DFT results

| Formula | Space group | System | Theory | Remark | Result |
|---|---|---|---|---|---|
| InGa₂As₂Sb | No. 8 | neutral Ga monovacancy (VGa) (next to 3 As and 1 Sb), 36-atom cell | hybrid DFT (HSE06) | - | theoretical largest energy gap near the Fermi level 0.528 eV; theoretical E_LUMO − E_HOMO 0.000 eV |
| LiCaGaF6 | P312 | neutral F interstitial, 27-atom cell, from the pure elements | hybrid DFT (HSE06) | - | E_form 1.19 eV |
| Sr2ScIr4Ge3 | P-4m2 | - | DFT (r2SCAN) | - | density of states within about 0.4 eV of the Fermi energy 0.434 states/eV per atom |
| Sc₅GeSe₂S₃ | No. 12 | - | DFT (r2SCAN) | - | V/N 20.7 Å3/atom |
| palladium bismuth arsenide PdBiAs | No. 198 | (0 0 1) face, 9.5 Å film | DFT-PBEsol | - | E_surf 0.64 J/m² |
| α-Sr₂VO₄ | - | Mg replacing vanadium (Mg(V)), 1 in 5 | hybrid DFT (HSE06) | doubtful: the cell isn't fully relaxed | density of states within about 0.4 eV of the Fermi energy 0.039 states/eV per atom; spin polarization near the Fermi level 99.95 %; net spin magnetic moment per cell 2 μ_B; maximum atom-resolved spin moment 0.440 μ_B |
| intermetallic SrCa₂Cu₉ | No. 12 | - | PET-MAD-S 1.6 (machine-learned potential) | without LO-TO splitting | top zone-centre optical mode 226 cm^-1 |
| Heusler FeCo₂Ge | - | Mg replacing Co (MgCo), 12.5% Mg | r2SCAN-L | - | density of states within about 0.4 eV of the Fermi energy 0.728 states/eV per atom; spin polarization near the Fermi level -51.86 %; net spin magnetic moment per cell 21.14 μ_B; maximum atom-resolved spin moment 2.832 μ_B |
| Mg₂Al₂Se₃Te₂ | No. 164 | - | rVV10 | - | elastic constant C33 55.16 GPa; elastic constant C44 12.28 GPa; ν (Hill average) 0.272 |
| Cs2YbCl4 | I4/mmm | - | DFT-PBEsol | - | theoretical E_g^dir 0.568 eV |
| intermetallic MgAg₈Sn₂(0 0 1) surface | No. 12 | 12.7 Å film | DFT (r2SCAN) | - | avg. NN distance r_NN 2.859 angstrom; geometric slab thickness excluding atomic radii 11.65 angstrom; minimum interatomic distance 2.736 angstrom |
| Zr₃C₂N | - | (10-10) surface slab, about 8 Å thick ({211} on the underlying cubic axes), with O for the outermost C | DFT-PBEsol | - | workfunction 3.54 eV |
| intermetallic NbRu₃Co₂Al₄ | No. 99 | - | DFT-PBEsol | - | lowest q = 0 optical phonon frequency ν_opt (minus sign if imaginary) 75.67 cm^-1 |
| strontium scandium arsenide SrScAs | No. 129 | - | PET-OMat-S (machine-learned potential) | without LO-TO splitting | top zone-centre optical mode 271 cm^-1 |
| intermetallic MgZrPtAg(1 1 0) surface | No. 216 | 7.0 Å film | mBEEF | - | workfunction 4.03 eV |
| Cu₂CdSiS₄ | No. 31 | Pb replacing Cu (PbCu), 1 in 8 | DFT (r2SCAN) | - | length of lattice vector a 7.574 angstrom; unit-cell parameter b 6.607 angstrom; cell length c 6.387 angstrom; average distance from the dopant site to its 4 nearest neighbors 2.833 angstrom; ΔV/V (per-atom volumes) 4.529 % |